Simulation summary

| crystal | symmetry | case | functional | remark | result | experiment |
|---|---|---|---|---|---|---|
| HCOOH(a) → HCO(a) + OH(a) on Mo(321) precovered with 1.2 × 10¹⁴ C₆H₆/cm² | - | A = 1.67 nm² | rev-vdW-DF2 | this method missed its lab check on clean surfaces' barriers | activation barrier from the adsorbed reactant 0.24 eV; reverse activation barrier from the separately adsorbed products 1.93 eV | - |
| a-SiO₂ with 4.1 OH/nm² | - | reaction O-H* + O-GeCl3* → (O)2GeCl2* + HCl (later ligand exchange; following O-H* + GeCl4 → O-GeCl3* + HCl; the grafted Ge is bonded to one O of the surface), surface supercell of 1.45 nm² | HSE06-D3(BJ)//r2SCAN+rVV10 | r2SCAN+rVV10 missed its lab check on barriers; a higher saddle may lie on the way; one patch of a glass that a learned potential made | activation barrier 1.33 eV; reverse barrier (from the adsorbed products) 0.90 eV | - |
| bare (110)-oriented tantalum surface | - | ordered monolayer of the thiol C11H22S (R-SH → RS* + ½ H2, R = undec-10-enyl) | r2SCAN+rVV10 on rev-vdW-DF2 geometries | this kind of calculation missed its lab check | packing density with the lowest energy per molecule (out of 3.72, 4.35 and 5.21) 3.72 molecules/nm² | - |
| the reaction Cu(cyclo[CH2CH2CHCHCH2CHCHCH])* → Cu* + cyclo[CH2CH2CHCHCH2CHCHCH]* on Al/Cu-terminated θ-CuAl2(101) | - | - | r2SCAN+rVV10//rev-vdW-DF2 | the same calculation in rev-vdW-DF2 missed its lab check; the saddle has no imaginary mode on a rigid slab; the surface itself rearranges | activation barrier from the adsorbed reactant 0.37 eV | - |
| the reaction OH* → H* + O* on Ru/Si-terminated CsCl-type RuSi(110) precovered with 12.3 Si per nm² | - | 0.97 nm² cell | RPBE//rev-vdW-DF2 | - | activation barrier from the adsorbed reactant 0.74 eV; reverse activation barrier from the separately adsorbed products 1.85 eV; energy of the transition state less that on the clean surface, both relative to the gas -1.13 eV | - |
| rhombohedral YOF | - | As-on-O substitution (AsO) | r2SCAN with HSE06 band edges | a charge may not be stable; the host's gap may be too narrow; this method missed its lab check | transition level above valence band (+1/0) 3.17 eV; transition level below conduction band (+1/0) 3.47 eV; transition level above valence band (0/-1) 3.38 eV; transition level below conduction band (0/-1) 3.26 eV | - |
| Sn impurity in the Σ5 (001) twist GB of fcc Rh | - | 0.72 nm² per solute atom | r²SCAN | this method missed its lab check | segregation energy from a substitutional site in bulk Rh (negative if bound) (most stable site) -0.54 eV | - |
| aqueous Si-N scission with H₃PO₄ as the etching species (SiF₃-N(CH₃)₂ cluster for SiCN) | - | microsolvated by 3 extra waters, 1 mol/L etchant, associative route | ωB97M-V/SMD//B3LYP-D4 | this method missed its lab check; another path, with a much lower barrier, may be taken instead; rough, as its top isn't a saddle; ωB97M-V's Si-N barriers are far below those from measured etch rates | gas-phase electronic part of the Gibbs energy barrier at 25 °C 97.9 kJ/mol; continuum solvation part of the Gibbs energy barrier at 25 °C -10.4 kJ/mol; zero-point part of the Gibbs energy barrier at 25 °C -13.2 kJ/mol; thermal enthalpy part of the Gibbs energy barrier at 25 °C 3.5 kJ/mol; entropic (-TΔS) part of the Gibbs energy barrier at 25 °C -10.5 kJ/mol | - |
| hydroxylated α-Al2O3(0001), with 15.3 bridging OH per nm² | - | surface O atom (bonded to 2 Al, and to Hf of the adsorbate; accepting an H bond from O; level with the adsorbate-free surface's top heavy atom) beside the adsorbed product of the step O-H* + Hf(NEtMe)4 → O-Hf(NEtMe)3* + HNEtMe, coverage 0.73 per nm² | HSE06 ΔSCF on r2SCAN+rVV10 geometries | its lab check passed, but had no case like this; the product may have lower forms | core-level O 1s binding-energy shift (relative to the substrate's own line) -0.75 eV | - |
| bare (1̄11) surface of the monoclinic polymorph of ZrO₂ | - | ordered monolayer of the thiol C6HF5S (R-SH → RS* + H*, R = pentafluorophenyl, H* on a surface anion) | r2SCAN+rVV10 on rev-vdW-DF2 geometries | this kind of calculation missed its lab check | packing density with the lowest energy per molecule (out of 2.25 and 3.38) 2.25 molecules/nm² | - |
| polar orthorhombic (Pca21) Hf0.75Zr0.25O2 with Gd on 12.5% of the cation sites and compensating vacancies on 3.12% of the O sites | - | stress-free, one quasi-random Hf21Zr7Gd4O62 cell, uniform polarization reversal with oxygen crossing the cation planes, through Pbcm | PBEsol | not checked against measurements | switching barrier 168.3 meV per formula unit; energy of the reversed state relative to the start, with the dopants left in place 23.0 meV per formula unit; spontaneous polarization (half the charge switched along c) 69.5 μC/cm² | - |
| aqueous In-O scission with H₃PO₄ as the etching species (In(OH)₂(H₂O)-OIn(OH)₂(H₂O) cluster for In₂O₃) | - | 1 M etchant, 3 extra explicit solvent waters, competing path to the lowest found, bond from metal to incoming group forms first | r2SCAN-D4/SMD//B3LYP-D4 | this method missed its lab check; the metal has fewer neighbors than in many solids, so may react far more easily than its film; the metal may hold too few waters; ωB97M-V's barriers on metals are below measured ones; forms with a further bridge, which can be much lower, were left out | Gibbs energy barrier at 25 °C (largest rise from the reactants or any minimum reached first) 48.3 kJ/mol | - |
| diamond cubic Si | Fd-3m | Ge on Si's site next to interstitial Fe, net spin 3 μB at charge +1 and 2 μB at charge 0 | HISS | the pair isn't bound at some charges; such values missed their lab check | relaxation energy (charge +1, from the geometry of charge 0) 0.12 eV; Huang Rhys factor (charge +1, from the geometry of charge 0) 4.2; effective phonon energy (charge +1, along the +1/0 configuration coordinate) 29 meV; relaxation energy (charge 0, from the geometry of charge +1) 0.12 eV; Huang Rhys factor (charge 0, from the geometry of charge +1) 4.0; effective phonon energy (charge 0, along the +1/0 configuration coordinate) 30 meV | - |
| gaseous Sn(NH2)3 | - | name: triamidotin | binary-encounter-Bethe (BEB) theory on G0W0 levels//ωB97X-D3(BJ) | not checked against measurements | total electron-impact ionization cross section at 50 eV 12.6 Å²; total electron-impact ionization cross section at 70 eV 13.1 Å²; total electron-impact ionization cross section at 100 eV 12.6 Å²; total electron-impact ionization cross section at 200 eV 9.83 Å²; total electron-impact ionization cross section at 500 eV 5.69 Å²; total electron-impact ionization cross section at 1000 eV 3.43 Å² | - |
| Pt | Fm-3m | (243) surface, unreconstructed, vicinal to (111) | LDA on rescaled PBEsol geometries | not checked against measurements | surface energy 2.26 J/m2 | Pt (Fm-3m): mean surface energy 2.28 J/m² (solid at melting point) |
| amorphous InGaZnO4 with 6.9 OH per nm² | - | surface Ga atom (bonded to 3 O, and to N of the adsorbate; 1.0 Å below the adsorbate-free surface's top heavy atom) beside reacted Zr(NEtMe)4 (turned into C12H33N4Zr (with H from the slab, on Ga and O)), coverage 0.43 per nm² | HSE06 ΔSCF on r2SCAN+rVV10 geometries | its lab check passed, but had no case like this; one small patch, and a learned potential made the glass; the surface is metastable, as it has a lower form; its calibration, in a metal, may not carry over; other products may be lower | core-level Ga 2p3/2 binding energy (from the vacuum level of the adsorbate-free surface, calibrated to one measured line) 1121.94 eV | - |